Simulation summary

compound, system, theory, remark, result
amorphous-phase InGaZnO4, "O atom (bonded to 3 In and 1 Ga at 2.11 to 2.25 Å), defect-free, quenched sample 3", LAK on r²SCAN geometries, such values missed their lab check; a learned potential made the glass, oxygen-17 quadrupolar coupling C_Q -2.14 MHz
sinoite (disilicon dinitride oxide), "Sb-for-Si substitution, in the growth that favours it most, with chemical potentials relative to the elements of 0 eV for Sb and -1.69 eV for Si", r²SCAN with HSE06 band edges, not converged with the cell's size; not checked against measurements, defect formation energy at the valence band maximum (q = +1) 2.14 eV; defect formation energy at the valence band maximum (q = -1) 8.53 eV; defect formation energy at the valence band maximum (q = -2) 14.30 eV